First-principles data

C6H14P4O4Te2 (P-1), +2.4% biaxial strain in the (001) plane by DD-r²SCANH => calculated smallest direct gap 1.858 eV
In7 P6 Sb1 (Cm) by PBE0 => calculated smallest direct gap 1.467 eV
Ag1 Cd2 In1 Se4 (I-42m) by HSE06 => calculated smallest direct gap 1.202 eV
Cd6 S5 Te1 (R3) by B3LYP => calculated smallest direct gap 2.129 eV
Ba1 Ca2 N1 P1 (P4/mmm), at 6 GPa by HSE12s => calculated smallest direct gap 0.413 eV
As2 C1 Cs2 (I4/mmm) by HSE06 => calculated smallest direct gap 2.144 eV, median photon energy of the optical transitions 3.546 eV
BaCdBiF (P4/nmm) by r2SCAN => calculated smallest direct gap 0.485 eV
magnesium metasilicate post-perovskite (Cmcm), +2.4% uniaxial strain along [100], other dimensions held by DD-RSH-CAM => calculated smallest direct gap 8.576 eV; vs expt.: unstrained MgSiO3 (enstatite, Pbca): band gap 8.8 eV (300 K, normal-incidence specular reflectance)
S1 Se3 Sn5 Te1 (I4mm), +1% uniaxial strain along [001] by HSE03 => calculated smallest direct gap 0.226 eV
C4 Si3 (C2/m) by r²SCAN0 => calculated smallest direct gap 3.342 eV
As2 Ga2 S3 Te3 (R3m), on the lattice of Sb2Ga2S3Te3 by HSE06 => calculated smallest direct gap 0.560 eV
Ge3Cl2Br4 (P-3m1), +3.6% biaxial strain in the (0001) plane, other dimensions held by HSE06 => calculated smallest direct gap 3.232 eV
Mg1 S3 Sn1 (C2/c) by r²SCAN0 => calculated smallest direct gap 3.078 eV
Cu1 Se1 Tl1 (P63/mmc) by TASK => calculated smallest direct gap 0.835 eV
Pb2Mg2SSe3 (P3m1), on the lattice of Pb2Cd2SSe3 by LDA => calculated smallest direct gap 1.583 eV
C28H32CdO9 (C2) by HSE06+D3 => calculated smallest direct gap 3.843 eV
C2H4O2SSe (Pc), at 4.5 GPa by RS-DDH => calculated smallest direct gap 5.247 eV
Al3 In2 N7 Sc2 (I4/mmm) by r2SCAN => calculated smallest direct gap 1.173 eV
S5 Se3 Sn2 Ti2 (P3m1), on the lattice of Hf2Sn2S5Se3 by PBE0-1/3 => calculated smallest direct gap 2.339 eV
antiperovskite Ca3SnO by HSE06 => calculated smallest direct gap 0.436 eV
CaTaNO2 (I4/mcm) by LAK => calculated smallest direct gap 1.936 eV; vs expt.: CaTaNO2 (perovskite, Pnma): band gap 2.4 eV
Cl6 Cs1 Hg1 Tl1 (P312), +3% uniaxial strain along [11-20] by HSE06 => calculated smallest direct gap 3.299 eV, elastic strain energy 0.527 meV atom⁻¹, uniaxial stress σ (positive in tension) 0.193 GPa
Al3 Ga4 P3 Sb4 (R3m), -1.6% biaxial strain in the (0001) plane by HSE06 => calculated smallest direct gap 0.163 eV
Cs2CaZn2S4 (C2/m), +2% uniaxial strain along [010], other dimensions held by PBEsol => calculated smallest direct gap 2.518 eV